Al2PAs in R3m, +1% biaxial strain in the (0001) plane, other dimensions held by GFN1-xTB (tight binding) -> energy relative to the unstrained cell 2.184 meV/atom, mean in-plane stress, positive in tension 1.586 GPa
alpha-NaS in P-62m, -3% uniaxial strain along [1-100], other dimensions held by PET-MAD-S 1.6 (machine-learned potential) -> energy relative to the unstrained cell 3.364 meV/atom, uniaxial stress, positive in tension -1.655 GPa
kalsilite (KAlSiO4) in P63, -2% biaxial strain in the (0001) plane by PET-OMat-S (machine-learned potential) -> energy relative to the unstrained cell 4.654 meV/atom, mean in-plane stress, positive in tension -2.579 GPa
SrTiO$_{3}$ in P6$_{3}$/mmc, no. 194, ε$_{biax}$ = +2.4% in the (0001) plane by PBEsol -> energy relative to the unstrained cell 13.03 meV/atom, mean in-plane stress, positive in tension 6.938 GPa